Simulation summary

We ran ωB97X-D3(BJ) on the gas-phase oxidative addition Mo(CO)5 + GeH4 → MoH(GeH3)(CO)5 (remark: a species has a lower, rearranged form) and found that its distance in the product between the formerly bonded Ge and H atoms is 4.08 Å, its MBO of the broken Ge–H bond in the product is 0.00, its length of the newly formed Mo–Ge bond in the product is 2.65 Å, its Mo-Ge Mayer BO (bond formed, product) is 0.70, its length of the newly formed Mo–H bond in the product is 1.73 Å and its Mo-H Mayer BO (bond formed, product) is 0.67.
When Ir(acac)(CO) + GeH4 → IrH(GeH3)(acac)(CO) (oxidative addition, gas phase) (acac: acetylacetonate) is calculated with ωB97X-D3(BJ), the distance in the product between the formerly bonded Ge and H atoms is 2.31 Å, the MBO of the broken Ge–H bond in the product is 0.12, the length of the newly formed Ir–Ge bond in the product is 2.38 Å, the Ir-Ge Mayer BO (bond formed, product) is 0.98, the length of the newly formed Ir–H bond in the product is 1.58 Å and the Ir-H Mayer BO (bond formed, product) is 0.83.